Ti₂W₇ (#164) was studied in HSE06 hybrid DFT, where its theoretical band gap equals 0.00 eV.